LaAlS2 (Pm, no. 6) by DFT-r2SCAN -> V/N 22.4 Å³/atom
ZrSn2Se4Te2 (P3m1, no. 156), under biaxial strain of +1.5% in the (0001) plane, other dimensions fixed by r2SCAN+rVV10 -> electronic DOS in a window of about ±0.2 eV centered on the Fermi energy 0.107 states/eV per atom
Zn2Sn3O8 (C2/m, no. 12) by HSE06+BSE -> refractive index at 589 nm including excitonic effects 2.052
BaAg2S2 (P-3m1, no. 164) by DFT-PBEsol -> incompressibility 62 GPa